{"formula": "Pd6Cu2Sn", "sg": "C2/m", "case": "119Sn Mössbauer spectrum", "xc": "DFT-r2SCAN", "tin isomer shift referenced to SnO₂ or CaSnO₃ [mm/s]": 1.48, "tin quadrupole splitting Δ [mm/s]": 0.67, "zz component of the Sn electric-field-gradient tensor in its principal axis system [×10²¹ V/m²]": -8.04, "EFG asymmetry (Sn)": 0.20}
{"formula": "TaVSn", "sg": "Cmcm", "case": "119Sn Mössbauer spectrum", "xc": "DFT-r2SCAN", "tin isomer shift referenced to SnO₂ or CaSnO₃ [mm/s]": 1.52, "tin quadrupole splitting Δ [mm/s]": -0.24, "zz component of the Sn electric-field-gradient tensor in its principal axis system [×10²¹ V/m²]": 2.71, "EFG asymmetry (Sn)": 0.63}
{"formula": "Ni₄Zn₃Sn", "sg": "I4/mmm, No. 139", "case": "119Sn Mössbauer parameters", "xc": "DFT-r2SCAN", "tin isomer shift referenced to SnO₂ or CaSnO₃ [mm/s]": 1.31, "tin quadrupole splitting Δ [mm/s]": 0.34, "zz component of the Sn electric-field-gradient tensor in its principal axis system [×10²¹ V/m²]": -4.05, "EFG asymmetry (Sn)": 0.00}
{"formula": "Cs₃SnGe₂Br₉", "sg": "P-3m1, No. 164", "case": "119Sn Mössbauer parameters", "xc": "r2SCAN+rVV10", "tin isomer shift referenced to SnO₂ or CaSnO₃ [mm/s]": 3.94, "tin quadrupole splitting Δ [mm/s]": 0.01, "zz component of the Sn electric-field-gradient tensor in its principal axis system [×10²¹ V/m²]": -0.165, "EFG asymmetry (Sn)": 0.00}
{"formula": "Ti₆SnBi", "sg": "Pm-3, No. 200", "case": "119Sn Mössbauer parameters", "xc": "DFT-r2SCAN", "tin isomer shift referenced to SnO₂ or CaSnO₃ [mm/s]": 1.46, "tin quadrupole splitting Δ [mm/s]": 0.00}
{"formula": "SnSb11", "sg": "P3m1", "case": "119Sn Mössbauer spectrum", "xc": "r2SCAN+rVV10", "tin isomer shift referenced to SnO₂ or CaSnO₃ [mm/s]": 2.42, "tin quadrupole splitting Δ [mm/s]": 0.04}
{"formula": "Ca₂CuSn", "sg": "P4/mmm, No. 123", "case": "119Sn Mössbauer parameters", "xc": "DFT-r2SCAN", "tin isomer shift referenced to SnO₂ or CaSnO₃ [mm/s]": 2.19, "tin quadrupole splitting Δ [mm/s]": 1.68, "zz component of the Sn electric-field-gradient tensor in its principal axis system [×10²¹ V/m²]": -20.3, "EFG asymmetry (Sn)": 0.00}
{"formula": "Y2MgSnN", "sg": "P4/mmm", "case": "119Sn Mössbauer spectrum", "xc": "DFT-r2SCAN", "tin isomer shift referenced to SnO₂ or CaSnO₃ [mm/s]": 1.69, "tin quadrupole splitting Δ [mm/s]": 0.84, "zz component of the Sn electric-field-gradient tensor in its principal axis system [×10²¹ V/m²]": -10.1, "EFG asymmetry (Sn)": 0.00}